Crystal	Space group	Case	Method	Work function Φ [eV]
Zr3Si	P42/n	(201) surface	DFT-r2SCAN	3.5
PdBi	P63/mmc	(10-12) surface	r²SCAN+rVV10	4.5
tetragonal Hf5Ru8In5(132) slab	No. 87	-	DFT-r2SCAN	4.3
rhombohedral Tl3Nb2Se4(0001) slab	No. 160	-	r²SCAN+rVV10	3.5